DFT results

We ran WC on Zn6Al3GaO12 [Pm] (remark: doubtful: it includes the strain energy of another functional's geometry) and found that its energy relative to the composition-weighted average of Zn3Ga2O6 and Zn3Al2O6 in their R3m forms is 17.76 meV/atom.